{"formula": "MoCd7As16(010) surface", "sg": "I222, no. 23", "xc": "r²SCAN+rVV10", "surface energy [J/m²]": 0.59}
{"formula": "CsMoReO7(001) surface", "sg": "Cc, no. 9", "xc": "r²SCAN+U+rVV10", "remark": "perhaps lowered by a distortion", "surface energy [J/m²]": 0.40}
{"formula": "MgNb35N18(112) surface", "sg": "Cm, no. 8", "xc": "DFT-r2SCAN", "surface energy [J/m²]": 2.83}
{"formula": "AcRhSi3(110) surface", "sg": "I4mm, no. 107", "xc": "DFT-PBEsol", "surface energy [J/m²]": 1.34}
{"formula": "Zr12Au4C9Bi6(001) surface", "sg": "P1, no. 1", "xc": "DFT-r2SCAN", "surface energy [J/m²]": 0.06}
{"formula": "As4S3(112) surface", "sg": "Pnma, no. 62", "xc": "r²SCAN+rVV10", "surface energy [J/m²]": 0.17}
{"formula": "NiV2O6", "sg": "C2/m", "case": "(20-3) surface", "xc": "r²SCAN+U", "surface energy [J/m²]": 0.65}
{"formula": "Cu3TaSe2S2(001) surface", "sg": "Cmm2, no. 35", "xc": "DFT-r2SCAN", "surface energy [J/m²]": 0.48}
{"formula": "MnFe3Si4(211) surface", "sg": "Im-3m, no. 229", "case": "no spin", "xc": "DFT-r2SCAN", "surface energy [J/m²]": 2.59}
{"formula": "LiGaSiO4", "sg": "Imma", "case": "(211) surface", "xc": "DFT-r2SCAN", "surface energy [J/m²]": 1.29}
{"formula": "CuInGaO4(10-1) surface", "sg": "P2/m, no. 10", "xc": "DFT-r2SCAN", "surface energy [J/m²]": 1.08}
{"formula": "RbK2SeF(100) surface", "sg": "Pna2_1, no. 33", "xc": "DFT-r2SCAN", "surface energy [J/m²]": 0.25}